bulk Ru in P63/mmc, etch reaction Ru(s) + Hhfac(g) → Ru(hfac)(g) + 0.5 H2(g)
functional: rev-vdW-DF2//r2SCAN+rVV10
remark: only r2SCAN+rVV10 has a lab check's verdict; another spin state is close in energy
overall reaction energy per atom removed: 4.91 eV

F-covered bixbyite In2O3(111) with 3.4 F atoms per nm², reaction In* + 3 F* + 2 Sn(acac)2(g) → In vacancy + InF(acac)2(g) + 2 SnF(acac)(g) at a top In atom (originally bonded to 3 O and 3 F), simulation cell with a 1.78 nm² cross-section parallel to the surface
functional: HSE06-D3(BJ)//r2SCAN+rVV10
remark: r2SCAN+rVV10 missed its lab check on which materials etch
overall reaction energy per atom removed: 4.41 eV

ZrF4 bulk in C2/c, etch reaction ZrF4(s) + 3 H(Me2amd)(g) → ZrF(Me2amd)3(g) + 3 HF(g) (Me2amd = N,N'-dimethylacetamidinate)
functional: ωB97M-V//r2SCAN+rVV10
remark: only r2SCAN+rVV10 has a lab check's verdict
overall reaction energy per atom removed: 3.92 eV

(001)-oriented CuCl2 surface, reaction Cu* + 2 Cl* + DME(g) → Cu vacancy + CuCl2(DME)(g) (DME = 1,2-dimethoxyethane) at a top Cu atom (originally bonded to 4 Cl), simulation cell with a 1.67 nm² cross-section parallel to the surface
functional: r2SCAN+rVV10
remark: not checked against measurements; a lower magnetic state may exist
overall reaction energy per atom removed: 2.39 eV

(10-14)-oriented MgCl2 surface, reaction Mg* + 2 Cl* + HI(g) → Mg vacancy + MgClI(g) + HCl(g) at a top Mg atom (originally bonded to 5 Cl), simulation cell with a 1.56 nm² cross-section parallel to the surface
functional: RPBE//r2SCAN+rVV10
remark: r2SCAN+rVV10 missed its lab check on which materials etch
overall reaction energy per atom removed: 1.91 eV

NiCl2 bulk in R-3m, etch reaction NiCl2(s) + TMEDA(g) → NiCl2(TMEDA)(g) (TMEDA = tetramethylethylenediamine)
functional: r2SCAN+rVV10
overall reaction energy per atom removed: 0.12 eV

hexacoordinate site on the (100) face of ScF3, reaction Sc* + 3 F* + 2 CH4(g) → Sc vacancy + ScF(CH3)2(g) + 2 HF(g) at a top Sc atom (originally bonded to 6 F), simulation cell with a 1.62 nm² cross-section parallel to the surface
functional: RPBE//r2SCAN+rVV10
remark: r2SCAN+rVV10 missed its lab check on which materials etch; includes a rearrangement of the surface; the vacancy's form may be peculiar to r2SCAN+rVV10
overall reaction energy per atom removed: 9.42 eV

amorphous-phase HfO2, θ(F) = 6.7 nm⁻², reaction Hf* + 4 F* + SiBr4(g) → Hf vacancy + HfF3Br(g) + SiFBr3(g) at a top Hf atom (originally bonded to 5 F and 1 O), simulation cell with a 1.19 nm² cross-section parallel to the surface
functional: RPBE//r2SCAN+rVV10
remark: r2SCAN+rVV10 missed its lab check on which materials etch; one patch of a glass that a learned potential made; the surface is metastable, as it has a lower form
overall reaction energy per atom removed: 1.28 eV

CoCl2(10-14) with one added CoCl2 unit, reaction Co* + 2 Cl* + TMEDA(g) → CoCl2(TMEDA)(g) (TMEDA = tetramethylethylenediamine) at the added Co atom (originally bonded to 4 Cl), simulation cell with a 1.49 nm² cross-section parallel to the surface
functional: RPBE//r2SCAN+rVV10
remark: not checked against measurements; its electronic state is in doubt
overall reaction energy per atom removed: -1.08 eV

fluorinated α-Al2O3(0001), with 15.3 F per nm², reaction Al* + 3 F* + 2 Sn(acac)2(g) → Al vacancy + AlF(acac)2(g) + 2 SnF(acac)(g) at a top Al atom (originally bonded to 3 O and 3 F), 1.37 nm² cell
functional: rev-vdW-DF2//r2SCAN+rVV10
remark: r2SCAN+rVV10 missed its lab check on which materials etch
overall reaction energy per atom removed: 2.62 eV

fluorine-terminated m-ZrO2(-111) with a F surface density of 18.0 nm⁻², reaction Zr* + 4 F* + 3 Hacac(g) → Zr vacancy + ZrF(acac)3(g) + 3 HF(g) at a top Zr atom (originally bonded to already come out onto the surface, 6.4 Å from its site, and has 6 F), rebuilt surface, 1.33 nm² simulation cell
functional: r2SCAN+rVV10
remark: this method missed its lab check on which materials etch; the surface has many rebuilt forms, and lower ones may exist; the surface is metastable, as it has a lower form
overall reaction energy per atom removed: 2.33 eV

α-AlF3(01-12) at the pentacoordinated surface site, reaction Al* + 3 F* + SiH4(g) → Al vacancy + AlHF2(g) + SiH3F(g) at a top Al atom (originally bonded to 5 F), simulation cell with a 1.92 nm² cross-section parallel to the surface
functional: rev-vdW-DF2//r2SCAN+rVV10
remark: r2SCAN+rVV10 missed its lab check on which materials etch
overall reaction energy per atom removed: 5.17 eV

LaF3(0001), reaction La* + 3 F* + 2 NMe3(g) → La vacancy + LaF3(NMe3)2(g) at a top La atom (originally bonded to 9 F), 1.33 nm² cell
functional: RPBE//r2SCAN+rVV10
remark: not checked against measurements
overall reaction energy per atom removed: 1.85 eV

fivefold site of GaF3(01-12), reaction Ga* + 3 F* + 3 Hhfac(g) → Ga vacancy + Ga(hfac)3(g) + 3 HF(g) at a top Ga atom (originally bonded to 5 F), simulation cell with a 2.01 nm² cross-section parallel to the surface
functional: rev-vdW-DF2//r2SCAN+rVV10
remark: r2SCAN+rVV10 missed its lab check on which materials etch
overall reaction energy per atom removed: 2.54 eV

(100)-oriented HfF4 surface, reaction Hf* + 4 F* + CH3CN(g) → Hf vacancy + HfF4(CH3CN)(g) at a top Hf atom (originally bonded to 6 F), simulation cell with a 1.52 nm² cross-section parallel to the surface
functional: RPBE//r2SCAN+rVV10
remark: not checked against measurements
overall reaction energy per atom removed: 0.31 eV

F-terminated wurtzite ZnO(10-10) with 11.9 F/nm², reaction Zn* + 2 F* + HNMe2(g) → Zn vacancy + ZnF(NMe2)(g) + HF(g) at a top Zn atom (originally bonded to 4 F and 1 O), simulation cell with a 1.34 nm² cross-section parallel to the surface
functional: r2SCAN+rVV10
remark: this method missed its lab check on which materials etch; the surface is metastable, as it has a lower form
overall reaction energy per atom removed: 3.33 eV

fluorinated rutile SnO2(110), with 9.3 F per nm², reaction Sn* + 4 F* + 3 H2(g) → Sn vacancy + SnH3F(g) + 3 HF(g) at a top Sn atom (originally bonded to 5 O and 1 F), 1.29 nm² cell
functional: HSE06-D3(BJ)//r2SCAN+rVV10
remark: r2SCAN+rVV10 missed its lab check on which materials etch; sensitive to the slab's thickness
overall reaction energy per atom removed: 6.26 eV

clean bixbyite Y2O3(111), reaction Y* + 3 HCOOH(g) → Y vacancy holding 3 H + Y(HCOO)3(g) at a top Y atom (originally bonded to 5 O), simulation cell with a 1.94 nm² cross-section parallel to the surface
functional: RPBE//r2SCAN+rVV10
remark: r2SCAN+rVV10 missed its lab check on which materials etch
overall reaction energy per atom removed: -0.99 eV

β-ZrF4 (100) surface, reaction Zr* + 4 F* + 2 Al(CH3)3(g) → Zr vacancy + ZrF2(CH3)2(g) + 2 AlF(CH3)2(g) at a top Zr atom (originally bonded to 6 F), simulation cell with a 1.54 nm² cross-section parallel to the surface
functional: ωB97M-V//r2SCAN+rVV10
remark: r2SCAN+rVV10 missed its lab check on which materials etch
overall reaction energy per atom removed: 4.02 eV

YF3 bulk in Pnma, etch reaction YF3(s) + CH3OH(g) → YF2(OCH3)(g) + HF(g)
functional: r2SCAN+rVV10
overall reaction energy per atom removed: 5.38 eV

(01-12)-oriented InF3 surface, reaction In* + 3 F* + 3 HI(g) → In vacancy + InI3(g) + 3 HF(g) at a top In atom (originally bonded to 6 F), simulation cell with a 1.17 nm² cross-section parallel to the surface
functional: r2SCAN+rVV10
remark: this method missed its lab check on which materials etch
overall reaction energy per atom removed: 2.19 eV

ZnCl2 bulk in Pna21, etch reaction ZnCl2(s) + PMe3(g) → ZnCl2(PMe3)(g)
functional: HSE06-D3(BJ)//r2SCAN+rVV10
remark: only r2SCAN+rVV10 has a lab check's verdict
overall reaction energy per atom removed: 0.48 eV

bulk SnF4 in I4/mmm, etch reaction SnF4(s) + 4 CH4(g) → Sn(CH3)4(g) + 4 HF(g)
functional: r2SCAN+rVV10
overall reaction energy per atom removed: 5.47 eV

(100)-oriented LiF surface, reaction Li* + F* + Hacac(g) → Li vacancy + Li(acac)(g) + HF(g) at a top Li atom (originally bonded to 5 F), simulation cell with a 1.18 nm² cross-section parallel to the surface
functional: r2SCAN+rVV10
remark: this method missed its lab check on which materials etch
overall reaction energy per atom removed: 3.47 eV